When the tungsten titanium rhenium sulfide WTi2ReS8 (space group P-6m2) is calculated with PBE+D3(BJ) (remark: doubtful), the electronic density of states near the Fermi level (within about 0.4 eV) is 0.368 states/eV per atom, the spin polarization ratio near the Fermi energy is 12.37 % and the maximum atom-resolved spin moment is 0.369 μB.

When Hf5ZrCN5 (space group Cm) (-1.6% uniaxial strain along [001]) is calculated with r2SCAN meta-GGA, the electronic density of states near the Fermi level (within about 0.4 eV) is 0.272 states/eV per atom, the E(ε) − E(0) is 3.747 meV atom⁻¹ and the uniaxial stress (tension positive) is -6.576 GPa.

We ran GFN1-xTB (tight binding) on SiC (space group C2/m) and found that its electronic density of states near the Fermi level (within about 0.4 eV) is 0.091 states/eV per atom.

We ran DFT (PBEsol) on the Ta-Nb-Mo-Ni compound TaNbMo2Ni12 (space group Pmm2) (-2.25% isotropic strain within the (001) plane) and found that its electronic density of states near the Fermi level (within about 0.4 eV) is 0.648 states/eV per atom.

When GeInSb3Te7 (space group P3m1) is calculated with rev-vdW-DF2, the electronic density of states near the Fermi level (within about 0.4 eV) is 0.207 states/eV per atom.

When the Zr-Al-In-Sn compound Zr10AlIn6Sn (space group P-31m) is calculated with r2SCAN meta-GGA, the electronic density of states near the Fermi level (within about 0.4 eV) is 0.909 states/eV per atom.

We ran LDA (VWN) on LaOs4Sb12 (space group Im-3) (at 8 GPa) (remark: doubtful) and found that its electronic density of states near the Fermi level (within about 0.4 eV) is 0.308 states/eV per atom.

We ran DFT (PBE) on WTiO4 (space group Pmn21) (+3.6% shear strain between [010] and [001]) (remark: doubtful: the average over energy may be far from the value at the Fermi level itself, and can even change the other way) and found that its electronic density of states near the Fermi level (within about 0.4 eV) is 0.417 states/eV per atom.

When the cadmium copper oxide Cd3Cu5O8 (space group Imm2) (in the Cd3Sn5O8 lattice) is calculated with DFT-LDA, the electronic density of states near the Fermi level (within about 0.4 eV) is 0.397 states/eV per atom and the maximum atom-resolved spin moment is 0.001 μB.

We ran DFT (PBE) on Mo4S7Se (space group R3m) and found that its electronic density of states near the Fermi level (within about 0.4 eV) is 0.611 states/eV per atom.

When the Hf-Co-Al compound HfCo4Al8 (space group I4/mmm) (+3% isotropic strain within the (110) plane) is calculated with DFT (PBEsol), the electronic density of states near the Fermi level (within about 0.4 eV) is 0.623 states/eV per atom, the E(ε) − E(0) is 21.43 meV atom⁻¹ and the average in-plane stress (σxx + σyy)/2 (tensile > 0) is 8.186 GPa.

When Ti3C2Si MAX phase is calculated with DFT (PBEsol), the electronic density of states near the Fermi level (within about 0.4 eV) is 0.310 states/eV per atom.

When the tantalum tungsten sulfide TaWS4 (space group P-3m1) (+1.2% isotropic strain within the (0001) plane) is calculated with PBE+D3(BJ) (remark: doubtful), the electronic density of states near the Fermi level (within about 0.4 eV) is 0.321 states/eV per atom.

When the titanium vanadium niobium oxide TiV2NbO8 (space group Pmmm) is calculated with AM05+U, the electronic density of states near the Fermi level (within about 0.4 eV) is 0.206 states/eV per atom, the spin polarization ratio near the Fermi energy is 75.81 % and the maximum atom-resolved spin moment is 1.431 μB.

We ran r2SCAN meta-GGA on the titanium niobium nitride Ti6NbN7 (space group R-3m) and found that its electronic density of states near the Fermi level (within about 0.4 eV) is 0.415 states/eV per atom.

We ran DFT (PBEsol) on ZrPd6Ge3Si3 (space group P-6m2) and found that its electronic density of states near the Fermi level (within about 0.4 eV) is 0.487 states/eV per atom.